{"compound": "Ac2SiBr2", "space_group": "P-3m1", "method": "rVV10", "remark": "doubtful", "hole effective mass (harmonic mean over directions) [m_0]": 0.569}
{"compound": "ordered BaS0.25Se0.75", "space_group": "R-3m", "method": "r2SCAN", "hole effective mass (harmonic mean over directions) [m_0]": 0.568}
{"compound": "Al5N3As2", "space_group": "C2", "method": "PBEsol", "hole effective mass (harmonic mean over directions) [m_0]": 1.098}
{"compound": "Th2S2SeH2", "space_group": "R-3m", "system": "sheet, layer number N = 1", "method": "TASK", "hole effective mass (harmonic mean over directions) [m_0]": 1.043}